Computed values

TaVGeC (space group P-6m2, #187) by DFT-r2SCAN → states at Fermi level with spin-orbit coupling 0.37 per eV per atom
Eu5Pt2 (space group C2/c, #15) by DFT-r2SCAN → plasma frequency 1.63 eV, rms Fermi velocity 2.00 ×10⁵ m/s, resistivity times mean free path 43.5 ×10⁻¹⁶ Ω m², lowest plasma frequency 1.49 eV, highest plasma frequency 1.74 eV, resistivity times mean free path along best axis 39.6 ×10⁻¹⁶ Ω m²
SiN2 (space group Pa-3, #205) by DFT-r2SCAN → mean Bader basin volume (Si) 2.9 Å³, mean Bader basin volume (N) 9.5 Å³
MgAg2Ga (space group Fm-3m, #225) by DFT-r2SCAN → states at the Fermi level 0.20 per eV per atom
Sc2Zn6Sn3 (space group P-62m, #189) by DFT-r2SCAN → mean interband ε2 from 800 to 2500 nm 36
La3CS2 (space group Fddd, #70) by DFT-r2SCAN → field gradient Vzz (C) 0.18 ×10²¹ V/m², field gradient's asymmetry (C) 0.01
C11H11ClN2Sn (space group P-1) by r2SCAN+rVV10 → bulk over shear modulus 2.40, longitudinal sound speed 3.00 km/s, transverse sound speed 1.55 km/s, mean sound speed 1.74 km/s, Debye temperature 235 K, minimum lattice thermal conductivity 0.70 W/(m K)
V3SbO9 (space group Cc, #9) by r2SCAN + SOC → valence spin splitting 3 meV, conduction spin splitting 0.00 meV
Sc2MgZr (space group R3m) by DFT-r2SCAN → resistivity times mean free path along worst axis 71.2 ×10⁻¹⁶ Ω m², spin polarisation of current 7 %
IrGeP (space group Pmn21, #31) by DFT-r2SCAN → mean electron mass 0.73 m_e
YMgGaS4 (space group Imma) by DFT-r2SCAN → mean Bader charge (Y) 2.03 e, mean Bader charge (Mg) 1.71 e, mean Bader charge (Ga) 1.39 e, mean Bader charge (S) -1.28 e
V12FeCo3 (space group Pmmm, #47) by DFT-r2SCAN → nearest neighbours (V–V) 2.30 Å, nearest neighbours (V–Co) 2.57 Å, nearest neighbours (V–Fe) 2.58 Å
C2H8Cl2CoN4S2 (space group Cc) by r2SCAN+rVV10 → effective density of valence states at 300 K 1.8e+20 per cm³, distance to the next valence band of its spin 0.00 eV, distance to the valence top of the other spin 0.55 eV
skutterudite iron triantimonide by DFT-r2SCAN → theoretical band gap with spin-orbit coupling 0.00 eV; vs expt.: FeSb3 (skutterudite, Im-3): band gap = 0.02 eV (approximate, from transport; annealed multilayer film, electrical transport)
Rb2ScPu3O12 (space group C2) by DFT-r2SCAN → nearest neighbours (Pu–O) 1.88 Å, nearest neighbours (Sc–O) 2.06 Å, nearest neighbours (Rb–O) 2.99 Å
Sc2RhGa8 (space group P4/mmm) by DFT-r2SCAN → mean Bader charge (Sc) 1.42 e, mean Bader charge (Rh) -1.07 e, mean Bader charge (Ga) -0.22 e